Computed values

Compound & Symmetry & System & Theory & Result & experiment \\
\hline
tetragonal Ag4 Br5 Na1 & I4/mmm & - & PBEsol & lowest optical phonon at the zone centre (negative if imaginary) 19.22 cm⁻¹; mean electronic relative permittivity 5.704; long-wavelength refractive index (mean over directions) 2.388; birefringence (extraordinary less ordinary index) -0.026 & - \\
tetragonal Mo5 Ta1 V2 & I4/mmm & - & PET-OMAD-S (machine-learned potential) & lowest optical phonon at the zone centre (negative if imaginary) 140.1 cm⁻¹ & - \\
monoclinic Al1 As2 Ga2 Sb1 & Cm & - & PBEsol & lowest optical phonon at the zone centre (negative if imaginary) 62.79 cm⁻¹; mean lattice thermal conductivity at 300 K 21.45 W/(m K); mean lattice thermal conductivity at 300 K with a single isotope of each element 21.78 W/(m K) & - \\
MgV2Te4 & C2/m & - & PBEsol & lowest optical phonon at the zone centre (negative if imaginary) 79.00 cm⁻¹ & - \\
WMoPt2 & I4/mmm & - & PBEsol & lowest optical phonon at the zone centre (negative if imaginary) 88.22 cm⁻¹; resistivity from phonons at 300 K (in the basal plane) 27.74 μΩ cm; resistivity from phonons at 300 K (along c) 21.57 μΩ cm; electron-phonon coupling constant λ 0.507; electrons' mean free path at 300 K 5.023 nm & - \\
hexagonal Ni2 Te1 Y2 & P$\bar{6}$m2 & (0001)-plane biaxial strain: +2%, cell clamped out of plane & r²SCAN & lowest optical phonon at the zone centre (negative if imaginary) 75.80 cm⁻¹ & - \\
trigonal Ba2 Sr1 Zn2 & P$\bar{3}$m1 & - & PBEsol & lowest optical phonon at the zone centre (negative if imaginary) 56.45 cm⁻¹; resistivity from phonons at 300 K (in the basal plane) 130.4 μΩ cm; resistivity from phonons at 300 K (along c) 107.5 μΩ cm; electron-phonon coupling constant λ 1.222; electrons' mean free path at 300 K 1.690 nm & - \\
monoclinic Al1 As1 N3 Sb3 & Pm & - & PBEsol & lowest optical phonon at the zone centre (negative if imaginary) 42.36 cm⁻¹ & - \\
trigonal Ga2 Pt2 Zn1 & P$\bar{3}$m1 & - & HSE06 & lowest optical phonon at the zone centre (negative if imaginary) 91.45 cm⁻¹ & - \\
cubic Ag1 Ni1 Zr2 & Fm$\bar{3}$m & - & PBEsol & lowest optical phonon at the zone centre (negative if imaginary) 61.07 cm⁻¹ & - \\
monoclinic Cd3 S1 Te4 Zn2 & Cm & (010)-plane biaxial strain: -3.6%, cell clamped out of plane & HSE06 & lowest optical phonon at the zone centre (negative if imaginary) 28.91 cm⁻¹ & - \\
RbAg2H2F & I4/mmm & on the lattice of RbK2H2F & r²SCAN & lowest optical phonon at the zone centre (negative if imaginary) -530.6 cm⁻¹; mean electronic relative permittivity 4.595; long-wavelength refractive index (mean over directions) 2.144; birefringence (extraordinary less ordinary index) -0.747 & - \\
tetragonal Cu3 Ir1 & I4/mmm & - & HSEsol & lowest optical phonon at the zone centre (negative if imaginary) 145.9 cm⁻¹ & - \\
rhombohedral Ge1 La2 Rh3 & R$\bar{3}$m & (0001)-plane biaxial strain: -4.5%, cell clamped out of plane & HSE06 & lowest optical phonon at the zone centre (negative if imaginary) 88.57 cm⁻¹ & - \\
8H-SiC & - & +3% axial strain along [1$\bar{1}$00] at fixed cross-section & r²SCAN & lowest optical phonon at the zone centre (negative if imaginary) 113.3 cm⁻¹; mean electronic relative permittivity 6.682; long-wavelength refractive index (mean over directions) 2.585 & unstrained SiC (hexagonal, P63mc): refractive index = 2.7 (visible light); unstrained SiC (α): electronic permittivity = 6.7 (from n squared) \\
tetragonal K2HgSnTe4 & I-42m & on the lattice of Rb2HgSnTe4 & LDA & lowest optical phonon at the zone centre (negative if imaginary) 26.74 cm⁻¹ & - \\